a mean-field microkinetic model on rev-vdW-DF2 (worse than guessing on published processes) run on thermal ALD of TiAl on Al-terminated γ-TiAl(110) from Ti(CH3)Cl3, then Al(N(CH3)2)3, then H2, doses: 10 Pa for 2 s then 100 Pa for 10 s then 100 Pa for 10 s, with 5 s purges (remark: this model missed its lab check; growth from the precursor alone may be false; the model has no sink for the precursor's carbon, so any that stays limits growth; saturation is unsure, as dense layers rebuild the surface; no growth of TiAl, with solid TiC favoured; that may be false, as this functional puts deposition too far uphill; the precursor alone deposits more if its residues can form a compound) finished: net Al growth per cycle (300 °C) = 0.00 atoms/nm², net Ti growth per cycle (300 °C) = 0.0091 atoms/nm², net Al growth per cycle (400 °C) = 0.00 atoms/nm², net Ti growth per cycle (400 °C) = 0.00 atoms/nm²
a mean-field microkinetic model on rev-vdW-DF2 (worse than guessing on published processes) run on thermal ALD of CoAl on Al/Co-terminated CoAl(110) from Co(Me-amd)2, then AlH3(N(CH3)3), doses: 10 Pa for 2 s then 100 Pa for 10 s, with 5 s purges, Me-amd: N,N'-dimethylacetamidinate (remark: this model missed its lab check; the model has no sink for the precursor's carbon, so any that stays limits growth; by-products leave only because the model's crowding weakens their binding; the cycles deposit an excess of the co-reactant's metal, off the film's composition, with solid AlN favoured; the co-reactant alone keeps depositing its own metal) finished: net Al growth per cycle (300 °C) = 2e+06 atoms/nm², net Co growth per cycle (300 °C) = 3.5 atoms/nm², net Al growth per cycle (400 °C) = 1.1e+07 atoms/nm², net Co growth per cycle (400 °C) = 2.3 atoms/nm²